Calculated properties

## Pd₂SiS₆ (C2/m, #12)
HSE06+D3(BJ) results
average electron effective mass: 0.73 m₀

## CaZrTi₂O₇ (C2, #5)
DFT (r2SCAN) results
hole effective mass (harmonic mean over directions): 2.183 m₀

## Mg₄HfZrFe₂Rh₈ (I4/mmm, #139)
PBEsol+DMFT results
maximum long-time d-shell magnetic moment in the paramagnetic phase: 2.988 Bohr magnetons
max. instantaneous d moment: 3.112 Bohr magnetons

## Mg₄Pt₂PdCu (R3̄m, #166)
PET-OMat-S (machine-learned potential) results
atomic volume: 15.9 A^3/atom

## Y2Ag2In3 (C2/m)
vdW-DF3-opt2 results
DOS within ~0.2 eV of EF: 0.484 states/eV per atom

## Nb5W4 (P-3m1)
PET-OMat-S (machine-learned potential) results
VRH shear modulus G: 51.97 GPa
Young's modulus (Voigt–Reuss–Hill average): 144.4 GPa
elastic tensor component C11: 281.7 GPa
elastic tensor component C12: 179.5 GPa
elastic tensor component C13: 189.6 GPa
elastic tensor component C33: 280.8 GPa

## Sr₅Bi₂OTe (P4/mmm, #123)
DFT (PBEsol) results
Debye temperature from elastic constants: 214.8 K

## Mg₂Pb₅S₅Se₂ (R3m, #160)
DFT (r2SCAN) results
average electron effective mass: 0.32 m₀

## In₂Al₅As₄Sb₃ (R3m, #160)
hybrid DFT (HSE06) results
computed energy gap: 0.38 eV

## Co₂MgSi (Fm3̄m, #225)
BEEF-vdW results
elastic tensor component C44: 102.0 GPa
ν_VRH: 0.273
polycrystalline longitudinal elastic wave velocity vl: 6.808 km/s
polycrystalline transverse sound velocity: 3.807 km/s
Debye temperature from elastic constants: 556.5 K

## NaP3O8 (C2/m)
AM05 results
atomic volume: 11.8 A^3/atom

## Pr2Zr2O5S2 (I4/mmm)
DFT (r2SCAN) results
remark: doubtful
hole effective mass (harmonic mean over directions): 3.778 m₀

## K₂Li₂RhO₄ (C2/m, #12)
SevenNet-l3i5 (machine-learned potential) results
frequency of the lowest Γ-point optical mode (negative values denote imaginary frequencies): 78.08 cm^-1

## G-phase MnAl₁₂, P = 20 GPa
HSEsol results
DOS within ~0.4 eV of EF: 0.159 states/eV per atom

## C₂As₂F₁₂N₂Te₄ (P2₁/c, #14), P = 4 GPa
HSE06+D3(BJ) results
remark: doubtful
hole effective mass (harmonic mean over directions): 2.168 m₀

## Mn₄Rh₄Ir₃PtSi₄ (P4̄3m, #215)
DFT (PBEsol) results
atomic volume: 13.2 A^3/atom